I on IrSi(011) (b < a < c), Si-terminated and precovered with 19.1 Ir adatoms/nm², in-plane cell area 1.57 nm²; rev-vdW-DF2 (remark: the surface itself rearranges); shortest bond from adsorbate I to surface Ir 2.69 Å